LAK on r2SCAN geometries run on melt-quenched amorphous InGaZnO4 (quench rate 3 K/ps), O atom (bonded to 1 In, 1 Ga and 1 Zn at 1.82 to 2.01 Å), quenched sample no. 8, free of defects (remark: such values missed their lab check; a learned potential made the glass) finished: quadrupole coupling C_Q of ¹⁷O = 5.31 MHz